Computed values

Q: What does PBEsol on r2SCAN geometries give for Os impurity in TiN [Fm-3m, no. 225] (Δμi ≤ 0 and vacancy E_f ≥ 0 as the only bounds on the rich limits, no limits from other compounds) (remark: the same calculation in r2SCAN missed its lab check)?
A: The equilibrium activation energy of diffusion by Ti vacancies, from its most stable site (Ti-rich) is 5.97 eV, the equilibrium activation energy of diffusion by N vacancies, from its most stable site (Ti-rich) is 4.53 eV, the equilibrium activation energy of diffusion by Ti vacancies, from its most stable site (N-rich) is 3.43 eV and the equilibrium activation energy of diffusion by N vacancies, from its most stable site (N-rich) is 12.15 eV.

Q: What does RPBE on r2SCAN geometries give for dissolved Fe in TiB2 [P6/mmm] (rich limits set by the pure elements or spontaneous vacancies, ignoring other compounds) (remark: the same calculation in r2SCAN missed its lab check; may not be converged with the cell's size; this route is in doubt)?
A: The equilibrium activation energy of diffusion by Ti vacancies, from its most stable site (Ti-rich) is 10.08 eV and the equilibrium activation energy of diffusion by Ti vacancies, from its most stable site (B-rich) is 6.70 eV.